Sc₂InN₃ (space group Immm), -1.6% biaxial strain parallel to (010)
functional: r2SCAN
lowest zone-center optical phonon frequency (negative if imaginary): 154.9 1/cm
direction-averaged lattice contribution to the thermal conductivity at 300 K: 18.34 W/m·K
directionally averaged lattice thermal conductivity at 300 K without isotope scattering: 18.36 W/m·K

GaSbTe₃ (space group P2₁/m)
functional: MACE-MPA-0 (machine-learned potential)
lowest zone-center optical phonon frequency (negative if imaginary): 25.72 1/cm